HSE06 run on EuDyCuS3 [Pnma], (001) surface, ending in half a plane of Eu over S, from the bulk band edges (remark: 4f levels left out) finished: electron affinity χ = 1.92 eV
r²SCAN run on O₉Si₃SrTi(0001) [#188], terminated by half a layer of SrTi, with 3 O beneath, from the bulk band edges finished: electron affinity χ = 0.44 eV
HSE06 run on Mg₂O₈V₃(110) [#12], O-terminated, with O and MgV beneath, from the bulk band edges finished: electron affinity χ = 4.66 eV
r²SCAN run on HgZn3S4 [Pmn21], (110) surface, ending in HgS over ZnS, from the bulk band edges finished: electron affinity χ = 4.28 eV